Computed values

Calculations on the (101̄0) face of LiCl (lithium chloride) in P6₃/mmc (12.3 Å film) with DFT-PBEsol yield a conduction band minimum below the vacuum level of 1.85 eV.
With TASK, we obtain for a (110)-oriented MgAgP surface in F4̄3m (8.6 Å film) a conduction band minimum below the vacuum level of 2.68 eV.
Calculations on a (112̄0)-oriented Sr₂AgO₂Br surface in R3̄m (4.0 Å film) with WC yield a conduction band minimum below the vacuum level of 1.14 eV.
Calculations on a two-dimensional (2D) nanosheet of SbSeCl in P6₃mc (1 layer) with r2SCAN+D3(BJ) (remark: doubtful) yield a conduction band minimum below the vacuum level of 5.24 eV.
Calculations on a (010)-oriented CuCdAlTe₃ surface in Cm (8.7 Å film) with r2SCAN+D3(BJ)-ATM yield a conduction band minimum below the vacuum level of 3.58 eV.
Calculations on a (100)-oriented Gd2S3-type scandia surface in Pnma (5.6 Å film) with HISS yield a conduction band minimum below the vacuum level of 2.35 eV.
With DFT-r2SCAN, we obtain for the (010) surface of LuSeO3F in P21/m (3.4 Å film) a conduction band minimum below the vacuum level of 2.33 eV.
Calculations on the (010) surface of CdHgZn3Te5 in Cm (4.4 Å film) with PBEsol+D3(BJ) yield a conduction band minimum below the vacuum level of 3.15 eV.
Calculations on a sheet of Hf3TiS5Se3 in Cm (1 layer) with DFT (LDA) yield a conduction band minimum below the vacuum level of 5.63 eV.
With rVV10, we obtain for a two-dimensional (2D) nanosheet of Hf₃S₃Se₂Te in R3 (1 layer) a conduction band minimum below the vacuum level of 4.95 eV.
Calculations on a sheet of PbClI in P3m1 (4 layers) with rev-vdW-DF2 (remark: doubtful) yield a conduction band minimum below the vacuum level of 4.01 eV.
Calculations on a (001)-oriented Li₃Ba₂NbN₄ surface in C2/c (9.6 Å film) with DFT-PBEsol yield a conduction band minimum below the vacuum level of 1.36 eV.